| Formula | System | Method | Remark | Zero-point-exclusive overall barrier height [eV] |
|---|---|---|---|---|
| inward diffusion of H at the Ru(10-11) surface | the most weakly bound atom of an adsorbed layer of 15.1 H atoms/nm² (10 per cell), with the others left on the surface, from its most stable site on the surface to that up to 2.15 Å deep | r2SCAN+rVV10 on rescaled rev-vdW-DF2 geometries | not checked against measurements; the saddle leads to a state with another adatom moved | 1.34 |